DFT results

crystal  space group  case  method  density of states within about 0.4 eV of the Fermi level [states/eV per atom]
Ti5Pd2NiSi8  Pm  Ta substituting for Ti (site 3 of 5), 20% Ta  LDA  0.501